Computed values

[r2SCAN+D4] InGaSe2 (R3m) (remark: doubtful: it includes the strain energy of another functional's geometry): energy of formation = -0.64 eV/atom
[GGA-PBE] MnCu5 (P2/m): lattice constant a = 4.487 Å, lattice constant b = 2.612 Å, lattice constant c = 6.358 Å, density = 8.304 g/cm³, mean distance to the nearest neighbour = 2.580 Å, β of the conventional cell = 90.44 °